DFT results

SevenNet-l3i5 (machine-learned potential) run on PtIr4V5 [P4/mmm, tetragonal] (remark: without LO-TO splitting) finished: highest-frequency Γ mode without LO–TO splitting = 269 cm-1
PBEsol run on TaNb2C2 [R-3m] (remark: without LO-TO splitting) finished: highest-frequency Γ mode without LO–TO splitting = 652 cm-1
PBEsol run on Y2ZrIr3 [P63/mmc] (remark: without LO-TO splitting) finished: highest-frequency Γ mode without LO–TO splitting = 245 cm-1
PET-OMAD-S+D3(BJ) (machine-learned potential) run on InSb3STe5 [Cm] (remark: without LO-TO splitting) finished: highest-frequency Γ mode without LO–TO splitting = 176 cm-1
PET-OMat-S (machine-learned potential) run on AlInBP3 [Pmn21, orthorhombic] (remark: without LO-TO splitting) finished: highest-frequency Γ mode without LO–TO splitting = 670 cm-1
SevenNet-0 (machine-learned potential) run on W4VNb5 [P4/mmm, tetragonal] (remark: without LO-TO splitting) finished: highest-frequency Γ mode without LO–TO splitting = 231 cm-1
PBEsol run on Fe5Rh [C2/m] (remark: without LO-TO splitting) finished: highest-frequency Γ mode without LO–TO splitting = 313 cm-1
MACE-MPA-0+D3(BJ) (machine-learned potential) run on PbZrO4 [I41md, tetragonal] (remark: without LO-TO splitting) finished: highest-frequency Γ mode without LO–TO splitting = 683 cm-1
PBEsol run on PdPt3Hf2 [P4mm, tetragonal] (remark: without LO-TO splitting) finished: highest-frequency Γ mode without LO–TO splitting = 176 cm-1
PET-OMAD-S (machine-learned potential) run on GaCu2PtSc4 [R-3m, rhombohedral] (remark: without LO-TO splitting) finished: highest-frequency Γ mode without LO–TO splitting = 246 cm-1
SevenNet-0 (machine-learned potential) run on GaNiAg2F8 [Cmmm, orthorhombic] (remark: without LO-TO splitting) finished: highest-frequency Γ mode without LO–TO splitting = 466 cm-1
PBEsol run on NiRhCaSi2 [I-4m2, tetragonal] (remark: without LO-TO splitting) finished: highest-frequency Γ mode without LO–TO splitting = 394 cm-1